First-principles data

We ran r2SCAN+U on CrZnP2O7 in P2_1/c, No. 14 and found that its modulus of rigidity is 46 GPa and its Young's modulus of elasticity is 118 GPa.
When SnHfO4 in Cmmm, No. 65 is calculated with r2SCAN+rVV10, the modulus of rigidity is 103 GPa and the Young's modulus of elasticity is 267 GPa.
When Ta3P in P4_2/n, No. 86 is calculated with r2SCAN, the modulus of rigidity is 97 GPa and the Young's modulus of elasticity is 254 GPa.
When Hg3Te2Se in Imm2, No. 44 is calculated with r2SCAN, the modulus of rigidity is 14 GPa and the Young's modulus of elasticity is 37 GPa.
We ran r2SCAN on CuPdHf in I4mm, No. 107 and found that its modulus of rigidity is 63 GPa and its Young's modulus of elasticity is 168 GPa.
We ran r2SCAN on Mn2SrP2 in I4/mmm, No. 139 and found that its modulus of rigidity is 29 GPa and its Young's modulus of elasticity is 74 GPa.
When Sr6N3I2Br in P-3m1, No. 164 is calculated with r2SCAN, the modulus of rigidity is 29 GPa and the Young's modulus of elasticity is 72 GPa.
When KSrNb2O6 in P4/mmm is calculated with r2SCAN+rVV10, the modulus of rigidity is 112 GPa and the Young's modulus of elasticity is 284 GPa.